* monoclinic W₄TaGe₃Si₇ (No. 8): DFT (PBEsol) average distance from the Ta site to its 10 nearest neighbors 2.658 angstrom
* monoclinic ordered Zr₀.₅Ti₀.₅Ta₂Si₆ (No. 3): DFT (r2SCAN) average distance from the Ta site to its 10 nearest neighbors 2.712 angstrom
* W3TaSi8 (P2/m): DFT (r2SCAN) average distance from the Ta site to its 10 nearest neighbors 2.635 angstrom
* monoclinic TaW₂Si₃ (No. 8): DFT (r2SCAN) average distance from the Ta site to its 10 nearest neighbors 2.765 angstrom
* Ta3GeSi5 (Cm): DFT (PBE) average distance from the Ta site to its 10 nearest neighbors 2.721 angstrom
* monoclinic TaVSi₄ (No. 12): DFT (r2SCAN) average distance from the Ta site to its 10 nearest neighbors 2.668 angstrom